Task: estimate the r²SCAN+rVV10 result for 2H-tungsten diselenide.
Answer: energy of formation -0.61 eV/atom
Experiment gives it a formation enthalpy of -185.5 kJ/mol (powder, 298.15 K, fluorine combustion calorimetry).

Task: estimate the r²SCAN result for NdPtGe (I41md).
Answer: energy of formation -1.17 eV/atom

Q: What does r²SCAN give for OsPt3Si4 (Pm)?
A: The energy of formation is -0.65 eV/atom.

Q: What does GGA-PBEsol give for Sr5Sn3 (I4/mcm)?
A: The energy of formation is -0.67 eV/atom.

Q: What does r²SCAN give for Li2FeSiO4 (Pmn21)?
A: The energy of formation is -2.37 eV/atom.

Task: estimate the r²SCAN+rVV10 result for Cd3In2Se6 (R3).
Answer: energy of formation -0.70 eV/atom

Task: estimate the HSE06 result for chalcopyrite-type CuPN2.
Answer: energy of formation -0.26 eV/atom

Q: What does r²SCAN give for Sr2MnMoO6 (I4/mmm)?
A: The energy of formation is -2.66 eV/atom.

Q: What does r²SCAN+U give for SrFeSbO5 (Pbam)?
A: The energy of formation is -2.13 eV/atom.

Task: estimate the r²SCAN+rVV10 result for Pt5Ag7 (P-3m1).
Answer: energy of formation -0.07 eV/atom

Q: What does r²SCAN give for In2AsS (P4/mmm)?
A: The energy of formation is -0.44 eV/atom.

Q: What does r²SCAN+U give for nickel dioxide (R-3m)?
A: The energy of formation is -0.69 eV/atom.

Q: What does HSE06 give for CdZn2O3 (Cc)?
A: The energy of formation is -1.34 eV/atom.

Task: estimate the r²SCAN+D4 result for As8Te3 (R-3m).
Answer: energy of formation 0.05 eV/atom

Q: What does r²SCAN+rVV10 give for LiLa(CN2)2 (P21/m)?
A: The energy of formation is -0.91 eV/atom.

Task: estimate the r²SCAN+rVV10 result for AgIn3Sb2Se2 (P-4m2).
Answer: energy of formation -0.32 eV/atom

Task: estimate the HSE06 result for BiSc3O7 (Cmcm).
Answer: energy of formation -2.65 eV/atom

Task: estimate the r²SCAN+rVV10 result for Rb2SiS3 (C2/m).
Answer: energy of formation -1.32 eV/atom

Q: What does r²SCAN give for PrCo3Ni2 (P6/mmm)?
A: The energy of formation is -0.04 eV/atom.

Task: estimate the r²SCAN+D4 result for GeTeS (P21/c).
Answer: energy of formation -0.22 eV/atom

Q: What does r²SCAN+rVV10 give for Cu2MgSiTe4 (I-4)?
A: The energy of formation is -0.30 eV/atom.

Task: estimate the r²SCAN result for Ti2NbO (Cmmm).
Answer: energy of formation -1.43 eV/atom

Q: What does r²SCAN give for RbK2TbV2O8 (P-3m1)?
A: The energy of formation is -2.82 eV/atom.

Task: estimate the r²SCAN+rVV10 result for AlGe2Bi (Cc).
Answer: energy of formation 0.09 eV/atom